compound	case	theory	remark	result
single W adatom on suspended graphene with one C vacancy, biaxially stretched by 2%	at its landing site	r2SCAN+rVV10	this method missed its lab check	absolute out-of-plane displacement from the sheet mid-plane 1.27 Å
lone W adatom on a suspended h-BN sheet, one layer thick, with a tetravacancy of one N and its three neighbours, its 6 edge atoms each saturated with one H	at its landing site	r2SCAN+rVV10	this method missed its lab check	absolute out-of-plane displacement from the sheet mid-plane 2.62 Å
single Co atom on freestanding graphene with a double vacancy	TS for passing through the sheet	r2SCAN+rVV10	-	absolute out-of-plane displacement from the sheet mid-plane 0.51 Å; Bader charge of Co 0.87 e; shortest cobalt–carbon distance 1.92 Å; energy penalty for distorting the sheet 2.47 eV
one rhodium atom on an unsupported, defect-free monolayer of 1T-PtSe<sub>2</sub>	at its most stable site	r2SCAN+rVV10	-	absolute out-of-plane displacement from the sheet mid-plane 0.46 Å; Bader charge of Rh 0.33 e; Hirshfeld spin moment of Rh 0.05 Bohr magnetons; total spin moment M<sub>tot</sub> 1 Bohr magnetons; shortest rhodium–selenium distance 2.35 Å; shortest rhodium–platinum distance 2.54 Å